DFT results

Task: estimate the HSE06+D3(BJ) result for Hf1 S3 Se5 Sn3 [P3m1, no. 156].
Answer: computed energy gap 1.09 eV

Q: What does DFT-HSE06 give for FrCsAgGaCl6 [F-43m] (on the lattice of FrCsAgInCl6)?
A: The computed energy gap is 2.55 eV.

Q: What does DD-r2SCANH give for Ca1 Pb1 Te2 [R-3m, no. 166]?
A: The computed energy gap is 2.27 eV.

Task: estimate the r2SCAN+rVV10+SOC result for Pb2 Sr1 Te3 [Immm, no. 71].
Answer: computed energy gap 0.67 eV

Q: What does r2SCAN+SOC give for Al8 Ni1 Ti2 [P4/mmm, no. 123] (on the lattice of Zr2NiAl8)?
A: The computed energy gap is 0.00 eV.

Task: estimate the r2SCAN-L result for CuSn2 [Pnnm].
Answer: computed energy gap 0.00 eV

Task: estimate the DFT-HSE06 result for Ba1 F2 Mg1 S1 [P4mm, no. 99].
Answer: computed energy gap 4.48 eV

Q: What does HISS give for Au1 Sn1 [P2/m, no. 10]?
A: The computed energy gap is 0.00 eV.
In the lab, Au1 Sn1 (B8_1, P63/mmc) shows a band gap of 0 eV (a metal, no gap).